NaZnP (space group P4/nmm), P interstitial (P(i)) / r²SCAN with HSE06 band edges / luminescence band width at room temperature for capture of a hole by the defect with charge 0 0.44 eV
Ga2Si2O7 (space group P21/c), substitutional Sn impurity at the Ga site (Sn(Ga)) / r²SCAN with HSE06 band edges / luminescence band width at room temperature for capture of a hole by the defect with charge 0 0.83 eV
KSc2F7 (space group Cmmm), Zn on Sc's site / r²SCAN with HSE06 band edges (remark: further charges may be stable) / emission bandwidth at room temperature for electron capture by a center of charge 0 1.01 eV
ordered Ga0.5Al0.5Sb (space group R3m), Sb-on-Ga antisite defect (Sb(Ga)) / r²SCAN+rVV10 with HSE06 band edges (remark: further charges may be stable) / emission bandwidth at room temperature for electron capture by a center of charge +2 0.19 eV
Zn2GeSiP4 (space group I-4), substitutional O impurity at the P site (O(P)) / r²SCAN with HSE06 band edges / luminescence band width at room temperature for capture of a hole by the defect with charge -1 0.35 eV
KNdS2 (space group R-3m), substitutional Zr impurity at the Nd site (Zr(Nd)) / r²SCAN+rVV10 with HSE06 band edges (remark: further charges may be stable) / luminescence band width at room temperature for capture of a hole by the defect with charge 0 0.35 eV
ordered Hf0.25Ti0.75O2 (space group P-1), Ti interstitial (Ti(i)) / r²SCAN with HSE06 band edges (remark: further charges may be stable) / luminescence band width at room temperature for capture of a hole by the defect with charge +3 0.67 eV
Na4MgTeO6 (space group C2), Na vacancy, site 2a at 0 0 0 / r²SCAN with HSE06 band edges (remark: further charges may be stable) / emission bandwidth at room temperature for electron capture by a center of charge 0 0.76 eV
RbYO2 (space group R-3m), substitutional N impurity at the O site (N(O)) / r²SCAN with HSE06 band edges / emission bandwidth at room temperature for electron capture by a center of charge 0 0.60 eV
Ca3In2Si3O12 (space group Ia-3d), Li on Ca's site / r²SCAN with HSE06 band edges (remark: further charges may be stable) / emission bandwidth at room temperature for electron capture by a center of charge 0 0.76 eV
huntite (CaMg3(CO3)4), substitutional Li impurity at the Mg site (Li(Mg)) / r²SCAN with HSE06 band edges / emission bandwidth at room temperature for electron capture by a center of charge 0 0.88 eV
ZnAu2F8 (space group P21/c), missing Zn atom (v(Zn)) / r²SCAN with HSE06 band edges (remark: further charges may be stable) / emission bandwidth at room temperature for electron capture by a center of charge -1 0.50 eV
double perovskite Sr2InTaO6, substitutional Ni impurity at the Ta site (Ni(Ta)) / r²SCAN with HSE06 band edges / luminescence band width at room temperature for capture of a hole by the defect with charge -3 0.63 eV
Ra2In2O5 (space group Ima2), substitutional vanadium impurity at the In site, Wyckoff 4b, (x, y, z) = (0.25, 0.56, 0.02) / r²SCAN with HSE06 band edges (remark: further charges may be stable) / luminescence band width at room temperature for capture of a hole by the defect with charge +1 0.64 eV
ordered CdSe0.2S0.8 (space group R3m), Se interstitial (Se(i)) / r²SCAN+rVV10 with HSE06 band edges / emission bandwidth at room temperature for electron capture by a center of charge +1 0.33 eV
Ga8As7P (space group F-43m), As on Ga's site, site 16e at 0.13 0.13 0.13 / r²SCAN with HSE06 band edges (remark: further charges may be stable) / emission bandwidth at room temperature for electron capture by a center of charge +1 0.22 eV